First-principles data

Q: What does r2SCAN on r2SCAN+rVV10 geometries give for a surface Hf atom (bonded to 6 O, and to O of the adsorbate; 1.3 Å below the adsorbate-free surface's top heavy atom; one of 2 alike) beside reacted acetylacetone (enol) (split into C5H7O2 (on Hf) and H (on O)) on bare monoclinic HfO2(-111) (coverage 0.76 per nm²) (remark: other products may be lower)?
A: The ground-state QTAIM charge of Hf is 2.67 e, the Hf Bader charge (core-hole state, incl. hole charge) is 2.81 e and the spread of the Hf 4f7/2 initial-state shifts across like atoms (highest minus lowest) is 0.07 eV.